Formula	Space group	Case	Functional	Result
PtAgF6	P-31c	neutral Pt monovacancy, supercell size: 48 atoms, reference: pure elements	GGA-PBEsol	defect formation energy 6.61 eV
Ti5In4	-	(110) film, about 7 Å thick, with Pb for the outermost In	r²SCAN	average DOS within approximately ±0.2 eV of the Fermi level 0.922 states/eV per atom